Calculated properties

am-InGaZnO4, O atom (neighbours Ga at 1.82 Å (which has 4 O), Zn at 2.02 Å (5 O), In at 2.10 Å (6 O)), defect-free quenched configuration #5, spectral broadening 1 eV, measured ZnO peak used as the energy calibration standard by r²SCAN with a full core hole (remark: not checked against measurements; a learned potential made the glass) => O K-edge XAS peak cross-section (1st of 3 peaks) 1.01 Mb, σ_abs at O K-edge peak 2 of 3 0.88 Mb, peak absorption cross section σ_peak at the oxygen K edge (3rd peak out of 3) 0.51 Mb